With r2SCAN, we obtain for an O atom (bonded to 2 In and 1 Ga; 3.37 Å from the defect) at an O vacancy (charge 0; the missing O was bonded to 2 In and 1 Ga; nearest metals In at 1.5 Å, Ga at 1.9 Å, Zn at 3.0 Å, In at 3.1 Å and Ga at 3.4 Å) in amorphous InGaZnO4 of low density (4.75 g/cm³) (remark: such values missed their lab check; a learned potential made the glass; includes a lasting rearrangement of the glass) an electric quadrupole coupling constant C_Q of the O-17 nucleus of 5.30 MHz and an electric field gradient asymmetry parameter of 0.89.